DFT results

MoO2Cl2 adsorbed on amorphous HfO2 with 6.7 F per nm², coverage 0.84 per nm², intact
functional: r2SCAN+rVV10
remark: one small patch, and a learned potential made the glass; the surface is metastable, as it has a lower form; at best metastable, as a reacted form is lower in r2SCAN+rVV10
Bader charge on the adsorbate (net, positive for electron loss): -0.01 e
ΔE_vac on adsorption: -0.54 eV